Computed values

A (11-20)-oriented surface of rhombohedral TlSbTe2 (space group R-3m, rhombohedral) (11.2 Å thick film) was studied in HSE06, where its calculated VBM–CBM gap equals 0.3 eV.
monoclinic SbGaSe2Te (space group Pm, monoclinic) was studied in LDA, where its calculated VBM–CBM gap equals 0.0 eV.
The (110) surface of BN (space group F-43m) (6.4 Å film) was studied in HSE06@PBE, where its calculated VBM–CBM gap equals 3.7 eV. Measurements on bulk BN (zincblende, F-43m) find a band gap of 6.4 eV (300 K, indirect).
orthorhombic ordered NbS1.5Te0.5 (space group Pmn21, orthorhombic) was studied in LDA, where its calculated VBM–CBM gap equals 0.0 eV.
Within r2SCAN, a (001)-oriented surface of monoclinic Ge2Si (space group C2/c, monoclinic) (H-terminated 12.9 Å slab) is found to have a calculated VBM–CBM gap of 1.1 eV.
A (11-20) film of InN (thickness of about 7 Å, with substitution of the outermost In by Sc) was studied in PBE, where its calculated VBM–CBM gap equals 1.3 eV.
Within HSE06, a (11-20)-oriented surface of trigonal Si3Ge2Sn (space group P3m1, trigonal) (H-terminated 8.1 Å slab) is found to have a calculated VBM–CBM gap of 1.8 eV.
Within HSEsol, monoclinic ordered Ge1.5Sn1.5N4 (space group C2, monoclinic) is found to have a calculated VBM–CBM gap of 1.8 eV.